Pt adatom on Pt(111), 1.5% biaxial compression
functional: r2SCAN+rVV10
remark: the program warned about an electronic state
d_min(adatom–Pt) at the saddle point of the lowest-energy hopping path: 2.50 angstrom
height above the topmost atom of the clean surface at the saddle point of the lowest-barrier hop: 1.92 angstrom
Bader charge at the saddle point of the lowest-barrier hop: -0.02 e
size of the adatom's Hirshfeld spin moment at the activated state of the easiest hop: 0.00 μ_B